Calculated properties

We ran PET-OMat-S (machine-learned potential) on Na substituting for Zr (8-fold site) in ZrNiCuAl (space group P-6m2) (1 in 8) and found that its substitution energy is 2.3 eV.

When Pd substituting for Ir in B2 IrAl (space group Pm-3m) (1 in 16) is calculated with mBEEF, the substitution energy is 0.5 eV.